Simulation summary

Q: What does RPBE give for TaN (WC-type), (11$\bar{2}$1) twin boundary, C on N site (solute coverage of one atom per 0.66 nm²) (remark: not checked against measurements)?
A: The Rice-Wang change in the work of separation per solute atom (negative if embrittling) (solute at its most stable site on either fracture surface) is -0.29 eV.

Task: estimate the HISS + transition-state theory with a kT/h prefactor result for a regular O atom near the interface of Al2O3 on cation-terminated In0.5Ga0.5As(001) (1.0 Å into the amorphous Al2O3 from interface 1, the upper cation-terminated (001) face of In0.5Ga0.5As against Al2O3, total charge +1, reaction: H in a bond of the channel → H on the interface's O) (remark: one path at one site in one model; not checked against measurements).
Answer: log10 of the zero-point-corrected forward rate per second (at 125 °C) 7.4, log10 of the zero-point-corrected forward rate per second (at 400 °C) 9.9, log10 of the zero-point-corrected reverse rate per second (at 125 °C) -5.6 and log10 of the zero-point-corrected reverse rate per second (at 400 °C) 2.2

Task: estimate the r²SCAN result for aluminum at the zirconium position next to silicon at the zirconium position in baddeleyite (zirconia) (charge state -1) (remark: such values missed their lab check).
Answer: initial-state O 1s binding-energy shift from the perfect crystal (one atom 2.9 Å from the defect's centre, the lower in value of 2 sorts there) -0.38 eV, initial-state O 1s binding-energy shift from the perfect crystal (one atom 2.9 Å from the defect's centre, the higher in value of 2 sorts there) 0.15 eV, initial-state O 1s binding-energy shift from the perfect crystal (one atom 3.4 Å from the defect's centre) -0.68 eV, initial-state O 1s binding-energy shift from the perfect crystal (one atom 3.5 Å from the defect's centre) -0.25 eV, initial-state O 1s binding-energy shift from the perfect crystal (one atom 3.9 Å from the defect's centre) -0.83 eV and initial-state O 1s binding-energy shift from the perfect crystal (one atom 4.5 Å from the defect's centre) -0.80 eV

Task: estimate the LAK with a full core hole on r2SCAN geometries result for an O atom (neighbours Ga at 1.84 Å (which has 4 O), Ga at 1.86 Å (5 O), In at 2.22 Å (6 O)) in amorphous In-Ga-Zn oxide (In:Ga:Zn = 1:3:2) (defect-free, quenched sample 8, 1 eV broadening, energy scale calibrated to ZnO's measured peak) (remark: not checked against measurements; a learned potential made the glass).
Answer: peak cross-section of the O K-edge absorption (1st of 2 peaks) 1.17 Mb and peak cross-section of the O K-edge absorption (2nd of 2 peaks) 0.78 Mb

Q: What does PBEsol ΔSCF on r2SCAN+rVV10 geometries give for an N atom (in C2H7NSi; bonded to 2 C and Si; accepting an H bond from O) of the adsorbed product of the step O-H* + O-SiH(NMe2)2* → (O)2SiH(NMe2)* + HNMe2 (earlier: SiH(NMe2)3 binds at O-H and loses NMe2 as HNMe2) on hydroxylated α-Al2O3(0001), with 15.3 bridging OH per nm² (coverage 0.73 per nm²) (remark: not checked against measurements; the product may have lower forms)?
A: The core-level N 1s binding-energy shift (relative to N bonded to 2 C and Si in gaseous SiH(NMe2)3) is -1.29 eV.

Task: estimate the r2SCAN on r2SCAN+rVV10 geometries result for the adsorbed product of the step N-WCl4* + N2H4 → N-WCl3(NHNH2)* + HCl (earlier: WCl5 binds at N-H and loses Cl as HCl) on (0001) surface of β-Si$_{3}$N$_{4}$ with NH$_{2}$ and NH coverages of 6.0 and 6.0 nm⁻² (θ = 0.67 nm⁻²) (remark: the product may have lower forms).
Answer: shift of the vacuum level by the adsorbate (relative to the adsorbate-free surface) 1.41 eV

Task: estimate the HSE06 on r2SCAN geometries result for a Ga atom (neighbours O at 1.83, 1.83, 1.87 and 1.90 Å; nearest metal Ga at 2.89 Å; 3.46 Å from the defect) at interstitial H (charge +1; as a hydroxyl; nearest metals Ga at 2.3 Å, Ga at 2.4 Å, Ga at 2.6 Å, Zn at 2.6 Å and Ga at 3.1 Å) in amorphous gallium-zinc oxide (5:1 Ga:Zn) (remark: such values missed their lab check; a learned potential made the glass).
Answer: quadrupole coupling C_Q of ⁷¹Ga 24.9 MHz and field-gradient asymmetry η 0.54

Q: What does PBEsol on r2SCAN geometries give for antimony in place of an tungsten atom in amorphous W$_{50}$Si$_{20}$N$_{30}$ (mean value over the sites sampled) (remark: not checked against measurements; a learned potential made the glass; only 1 site gave a value; sites were chosen for an easy hop of the host's atom)?
A: The barrier to hop into a neighbouring W vacancy is 0.84 eV.

Q: What does r²SCAN give for an O atom (bonded to 3 In and 1 Zn; 3.35 Å from the defect) at an O vacancy (charge +2; the missing O was bonded to 4 In; nearest metals In at 2.0 Å, In at 2.2 Å, In at 2.3 Å, In at 2.3 Å and Ga at 3.4 Å) in amorphous In-Ga-Zn oxide (In:Ga:Zn = 10:1:1) (remark: not checked against measurements; a learned potential made the glass; without the cell's charged background, about 0.2 eV higher per unit of positive charge; with the core hole its sign may differ)?
A: The initial-state O 1s binding-energy shift (relative to its element's mean in the defect-free film) is 0.20 eV and the initial-state O 1s binding-energy shift (relative to the same atom without the defect) is 0.10 eV.

Task: estimate the PBE0-D3(BJ) on r2SCAN+rVV10 geometries result for the reaction Ga-O + NH3 → Ga-NH2 + H-O of one molecule with one Ga-O bond in amorphous-phase InGaZnO$_{4}$ (at one 1.91 Å bond chosen for a low-energy saddle point, where the Ga under attack has 5 O neighbours and the leaving O has 2 Ga and 1 In, its other bonds lying at 104° and 105° to this one) (remark: not checked against measurements; a learned potential made the glass; other bonds change too; the search is unsure in glasses with a metal).
Answer: energy of the molecule beside the bond before it reacts (relative to the free gas and the empty glass) -0.84 eV

Q: What does ωB97M-V/C-PCM//B3LYP-D4 give for Ge–O bond cleavage of the Ge(GeH$_{3}$)(OH)$_{2}$–OGeH$_{3}$ cluster (native GeOx model) by HF$_{2}$⁻ in water (3 extra explicit H2O, [etchant] = 1 M, associative pathway) (remark: this method missed its lab check)?
A: The Gibbs energy barrier at 25 °C (largest rise from the reactants or any minimum reached first) is 41.9 kJ/mol and the log10 of the Eyring rate per bond in s⁻¹ (25 °C, 1 mol/L of etchant) is 5.5.

Task: estimate the HSE06 result for interstitial Cu in Al2SbAs (P-4m2) (an ordered alloy, with the pure elements as reservoirs) (remark: a lower state may be missing; not checked against measurements).
Answer: formation energy with Fermi level in mid gap 1.00 eV, most stable charge with Fermi level in mid gap 1 e and formation energy with Fermi level at valence band top (charge +1) 0.33 eV